compound  symmetry  system  method  remark  result
periclase (magnesium monoxide)  -  B–N defect pair (B_Mg–N_O), charge +1, spin 1/2, about Cs symmetry, nucleus: B with 2 O at 1.41 Å, 1 N at 1.44 Å and 3 Mg at 2.43 to 2.47 Å, part of the defect, 1.44 Å from the atom with the most spin  HSE  this charge is never the stable one; in a test radical the isotropic part was over 25% off the all-electron value  A(¹¹B) principal value (smallest in magnitude) -21.2 MHz; principal ¹¹B hyperfine coupling constant with the second-largest absolute value -30.8 MHz; ¹¹B hyperfine tensor eigenvalue of largest magnitude -35.5 MHz; core spin-polarisation contribution to the ¹¹B Fermi contact term 2.62 MHz
TiB2  P6/mmm  N migration by the interstitial mechanism, at the highest saddle for diffusion in three dimensions, N next to 2 B  r²SCAN  -  lower N vibrational frequency ħω normal to the jump path in a rigid host lattice 81 meV; ħω of N (stiffer of two modes perpendicular to the path, fixed host) 119 meV
amorphous InGaZnO_x (In/Ga/Zn molar ratio 3/2/1)  -  O atom (bonded to 1 In and 3 Zn; 2.93 Å from the defect) at an O vacancy (charge 0; the missing O was bonded to 1 In, 1 Ga and 1 Zn; nearest metals Zn at 2.1 Å, In at 2.3 Å, Ga at 2.5 Å, Ga at 2.6 Å and Zn at 3.2 Å)  HSE06 on r2SCAN geometries  such values missed their lab check; a learned potential made the glass  ¹⁷O QCC (C_Q) 2.73 MHz
zinc-blende GaP  F-43m  Rh on Ga's site  DD-RSH-CAM  -  zero-phonon line for hole capture in charge state -1 1.29 eV; lattice relaxation energy for hole capture by the -1 charge state 0.25 eV; ⟨ħω⟩ (h⁺ capture, initial q = -1) 30 meV; HR factor S, lower limit (h⁺ capture, charge state -1) 8.4; classical activation barrier to radiationless hole capture at a centre of charge -1 1.09 eV; PL peak position for radiative hole capture by the -1 charge state 1.04 eV
amorphous InGaZnO_x (In/Ga/Zn molar ratio 3/1/1)  -  O atom (neighbours Ga at 1.88 Å (which has 4 O), Zn at 2.14 Å (4 O), In at 2.14 Å (5 O), In at 2.18 Å (6 O); 2.6 Å from the defect) at an O vacancy (charge 0; the missing O was bonded to 2 In and 2 Zn; nearest metals Zn at 1.4 Å, Zn at 1.5 Å, In at 2.4 Å, In at 2.6 Å and Zn at 3.6 Å)  r2SCAN with a full core hole  such values missed their lab check; a learned potential made the glass  O K-edge absorption onset shift relative to the same atom without the defect -0.34 eV; O K-edge XANES centroid shift (same atom, with defect minus without) -0.06 eV
cubic yttrium(III) oxide  Ia-3  Si–Zr defect pair (Si_Y–Zr_Y), charge 0, on the Y site with 6 O at 2.25 to 2.33 Å, atom: O with 1 Zr at 2.06 Å and 2 Y at 2.18 to 2.20 Å, 2.1 Å from the defect  r²SCAN  -  O Bader charge q (ground state) -1.38 e; defect-induced change in the Bader charge on oxygen 0.09 e
Cl at an interstitial site in amorphous In-Ga-Zn oxide (In:Ga:Zn = 1:4:1 at. ratio)  -  mean value over the sites  r²SCAN  a learned potential made the glass; not checked against measurements; a lower hop is often missed; one hop doesn't show how mobile it is  lowest single-hop migration barrier of Cl, charge -1 1.42 eV
(0001) slab in vacuum with 7 cation layers cleaved from bulk wurtzite AlN (space group P6_3mc)  -  2×2 cell, 3 OH⁻ on the positive face and 3 H⁺ on the negative face, 1 La substituting Al per 33 Å² cell, dopants in the outermost cation layer of the negative face  one-shot HSE06 on r2SCAN+rVV10 orbitals and geometries  not checked against measurements; includes a lasting rearrangement of the host; sensitive to the arrangement of H; the k-mesh can miss a band edge  ionization energy at the positive polar face 6.02 eV; ionisation energy I of the surface with negative bound charge 2.16 eV; E_vac − E_CBM at the positive polar face 4.78 eV; electron affinity χ of the negatively poled surface 0.92 eV; computed band gap E_g (counting any surface states) 1.2 eV
bare Ta(110)  -  reaction NH2* → NH* + H* (ligand's decomposition on a metal; following NH3 → NH2* + H), 1.23 nm² cell  r2SCAN+rVV10  -  TS bond length of the N–H bond that is cleaved 1.26 Å; lower bound on the magnitude of the imaginary frequency at the transition state 949 cm-1
amorphous GeSe2  -  reaction Ge-Se + H2S → Ge-SH + H-Se of one molecule with one Ge-Se bond, at one 2.39 Å bond picked as typical, with the attacked Ge bonded to 4 Se, and the leaving Se to 1 Se and 1 Ge at an angle of 102° to the bond, before the molecule comes  r2SCAN+rVV10  a learned potential made the glass  Bader atomic charge Q of the attacked germanium centre 0.96 e; leaving Se Bader charge -0.22 e
4H-carborundum  P6_3mc  Mg–N defect pair (Mg_Si–N_C), 4H polytype, charge +1, spin 1, on the hexagonal site of C and the quasi-cubic site of Si, about Cs symmetry, nucleus: Mg with 1 N at 2.04 Å and 3 C at 2.13 to 2.14 Å, part of the defect, 2.13 Å from the atom with the most spin  HSE  -  C_Q(²⁵Mg) -9.25 MHz; asymmetry parameter η 0.13; spin-up minus spin-down electron count in the atom's Voronoi cell 0.098 electrons; PAW-sphere s spin population of the atom -0.009 electrons; integrated p spin density inside the atomic PAW sphere 0.037 electrons; atomic d spin population ρ_d (PAW sphere) 0.014 electrons
second transition state in the aqueous cleavage of the B-O bond of B(OH)2-OPO(OH)2 (a cluster model of borophosphosilicate glass) by H3PO4  -  3 further explicit waters, etchant at 1 mol/L, associative path; at this point: H transfer  ωB97M-V/SMD//B3LYP-D4  -  B-O Wiberg bond order (bond to the leaving group) 0.70; intrinsic atomic orbital partial charge on the central boron atom 0.90 e; q_IAO(leaving O) -0.85 e
W on the Al site at the coincidence interface between Al3Sc(111) and N-terminated TiN(111)  -  1 solute per 0.87 nm², 1:4 surface unit cell match, twist angle 0°, TiN strain -3.4% and -3.4%  r²SCAN  not checked against measurements; an idealized interface, with no sites tried inside the TiN; a lower, rearranged form isn't counted; the conductor would break within itself first  surface segregation energy of a substitutional solute from bulk Al3Sc onto the Al3Sc fracture surface (< 0 when bound) 0.11 eV
SiHCl3 on F-functionalized α-cristobalite SiO2(101) (4.9 F per nm²)  -  molecularly adsorbed at 0.61 per nm²  r2SCAN+rVV10  -  minimum nonbonded Cl(ads)···F(surf) distance 3.16 Å; largest change in Si-Cl bond length on adsorption 0.009 Å; largest change in Si-H bond length on adsorption -0.001 Å
perovskite SrZrO3 with 6 Sn for Zr in 8 formula units  -  one quasi-random cell, stress-free, space group P21/m, pseudocubic axes a ≤ b ≤ c  PBEsol on r2SCAN+rVV10 geometries  this method missed its lab check  aa component of the electronic dielectric tensor 4.44; ion-clamped dielectric constant along b 4.44; clamped-ion dielectric constant in the c direction 4.40
zinc-blende gallium monoarsenide  -  Be–Li defect pair (Be_Ga–Li_i), in the q = 0 charge state  r²SCAN  such values missed their lab check; one k-point can split like atoms by about 0.3 eV  average change in arsenic 3d binding energy from its perfect-crystal value for 3 atoms 2.2 Å from the defect center (initial-state approximation) -0.12 eV; initial-state As 3d core-level binding energy shift relative to the pristine crystal for an atom 3.4 Å from the defect center -0.27 eV; average change in arsenic 3d binding energy from its perfect-crystal value for 3 atoms 3.7 Å from the defect center (initial-state approximation) 0.10 eV; initial-state As 3d core-level binding energy shift relative to the pristine crystal for an atom 5.6 Å from the defect center 0.10 eV
hydroxylated m-ZrO2(-111) (2.3 terminal OH, 2.3 bridging OH, 2.3 H2O per nm²)  -  etch step HBr(g) → Br (on 1 Zr) + H (on 1 O) (HBr splitting its H-Br bond, starting over Zr and O), cell area 1.33 nm²  transition-state theory on rev-vdW-DF2//r2SCAN+rVV10  not checked against measurements  log10 of the rate constant in s⁻¹ for passage from the adsorbed state through the TS at 25 °C 11.4; log10 of the rate constant in s⁻¹ for passage from the adsorbed state through the TS at 250 °C 12.0; log10 of the rate constant in s⁻¹ for passage from the adsorbed state through the TS at 600 °C 12.3
O-deficient site (V_O) with added N close to the a-HfO2/a-InGa3Zn2O8 interface  -  depth in a-InGa3Zn2O8 = 1.4 Å, relative to interface 1  HISS  one site in one model; includes a wider rearrangement of the stack; a lower state of another sort isn't counted; a lower structure may be missing; the passivant doesn't stay bonded at the defect; its depth differs with its charge; not checked against measurements  passivation energy with respect to molecular N2 for E_F at midgap of amorphous InGa3Zn2O8 (exothermic < 0) -1.09 eV; ΔE of the reaction defect + NH3 → passivated defect + 3/2 H2 at E_F = midgap of amorphous InGa3Zn2O8 (ΔE < 0 exothermic) 0.13 eV
reaction Co(Me-amd)2* → Co(CH3NC(CH2)NCH3)(Me-amd)* + H* on Si-terminated CoSi2(111) precovered with 8.1 Cl per nm²  -  1.49 nm² cell, Me-amd: N,N'-dimethylacetamidinate  optB88-vdW//rev-vdW-DF2  the same calculation in rev-vdW-DF2 missed its lab check on clean surfaces' barriers; the surface itself rearranges; the clean surface was searched harder than the layer; it binds differently on the clean surface  E_TS(covered) − E_TS(clean), both relative to the gas phase 3.71 eV
diffusion of the pair of substitutional B and a vacancy on Si sites in bulk MnP-type NiSi  -  -  GGA-PBEsol  not checked against measurements  migration energy 0.92 eV
zinc-blende gallium(III) antimonide  -  H in an interstitial position (H_i), charge state +1, C_3v symmetry  HSE06 at r2SCAN's lattice  -  d(H–Sb) at the defect (64-atom host supercell, 1 k-point) 1.758 Å
atomic chlorine adsorbed on iridium (111) with AlCl preadsorbed at 4.8 per nm²  -  supercell area of 1.03 nm²  r2SCAN+rVV10//rev-vdW-DF2  the same calculation in rev-vdW-DF2 missed its lab check on clean surfaces  chemisorption or physisorption energy (negative if bound) -3.16 eV; coverage-induced change in adsorption energy from the clean surface (positive if weaker) 0.24 eV
NH2 adsorbed on Mo(321) already carrying 3.0 (CH3)3CN adsorbates per square nanometre  -  supercell area of 1.67 nm²  optB88-vdW//rev-vdW-DF2  the same calculation in rev-vdW-DF2 missed its lab check on clean surfaces; the layer has a lower arrangement that the search missed; the search may have missed a lower arrangement of the layer; the clean surface's cell may differ in width  coverage-induced change in adsorption energy from the clean surface (positive if weaker) 0.20 eV
elementary step WO2Cl* → WO2* + Cl* on the Si termination of tetragonal WSi2(112) at 12.9 nm⁻² O precoverage  -  supercell area of 1.24 nm²  rev-vdW-DF2  the saddle has no imaginary mode on a rigid slab; the surface itself rearranges; the layer rearranges into a higher form than its reference, and a lower one may exist; may include a further rebuilding of the surface  length of the breaking W-Cl bond in the transition state 2.64 Å; net adsorbate charge at the transition state from Bader analysis -2.20 e; E_ZPE(TS) − E_ZPE(IS) -0.01 eV
gaseous PdCp  -  name: (cyclopentadienyl)palladium  G0W0@ωB97X-D3(BJ)//ωB97X-D3(BJ)  not checked against measurements; a structure keeps a stray imaginary mode  IE of occupied level 7, numbered from the top with degenerate levels merged 9.5 eV; IE of occupied level 8, numbered from the top with degenerate levels merged 10.0 eV; IE of occupied level 9, numbered from the top with degenerate levels merged 10.2 eV; IE of occupied level 10, numbered from the top with degenerate levels merged 10.7 eV; IE of occupied level 11, numbered from the top with degenerate levels merged 12.9 eV; IE of occupied level 12, numbered from the top with degenerate levels merged 12.9 eV
NaCl-type AlN with 25% Mg and 25% Hf substitution on the cation sublattice  -  no applied stress, one SQS realization with cell contents Al24Mg12Hf12N48  GGA-PBEsol  the same calculation in r2SCAN+rVV10 missed its lab check  ΔE vs. wurtzite (B4) -92.1 meV per formula unit
pre-abstraction complex for ScBr3 + CH3 → ScBr2 + CH3Br (gas phase)  -  spin doublet  ωB97X-D3(BJ)  -  entropy relative to the separated reactants at 298 K and 1 bar -116.3 J/(mol K); r(Sc–C) for the extra bond linking the two reactants 2.52 Å; Mayer bond order for the additional inter-reactant Sc-C bond 0.44; overall charge on the first reactant's atoms by Hirshfeld (stockholder) partitioning -0.24 e; summed atomic spin populations Σρ_spin of the reactant 1 fragment 0.17
CaF2  Fm-3m  La on Ca's site next to Na on Ca's site, in its lowest form at each charge  r²SCAN  not checked against measurements  minimum principal component of the elastic dipole tensor for q = 0 (positive = expansive) 5.6 eV; intermediate eigenvalue of the elastic dipole tensor in charge state 0 (positive for lattice expansion) 6.0 eV; maximum eigenvalue of the elastic dipole tensor P_ij for q = 0 (positive = expansive) 6.4 eV
aluminum and vanadium co-doped HfO2, monoclinic P21/c polymorph, 9.38% and 9.38% of cation sites respectively  -  no applied stress, one SQS realization with cell contents Hf26Al3V3O64  r2SCAN+rVV10  not checked against measurements  average high-frequency dielectric constant ε_∞ 4.78
ScAl7N8  Cm  K substituting for Sc (K_Sc), atomically ordered alloy  HSE  a further charge may be stable  q_max (stable charge states) 2 e; minimum stable charge state -2 e
gaseous CoCl2(NHMe2)  -  name: dichloro(dimethylamine)cobalt  G0W0@ωB97X-D3(BJ)//ωB97X-D3(BJ)  not checked against measurements  IE of occupied level 1, numbered from the top with degenerate levels merged 9.8 eV; IE of occupied level 2, numbered from the top with degenerate levels merged 10.0 eV; IE of occupied level 3, numbered from the top with degenerate levels merged 10.2 eV; IE of occupied level 4, numbered from the top with degenerate levels merged 10.5 eV; IE of occupied level 5, numbered from the top with degenerate levels merged 11.1 eV; IE of occupied level 6, numbered from the top with degenerate levels merged 11.2 eV
bilayer of GaSe-type Ga2SSe (S-Ga-Ga-Se from the bottom) on SnS2 in AbC AbbA stacking  -  stacking listed bottom to top, anions in uppercase, layers strained to a common in-plane lattice constant  rev-vdW-DF2  not checked against measurements  E_v vs. top-surface vacuum level -5.982 eV; CBM vs. vacuum (top surface) -5.147 eV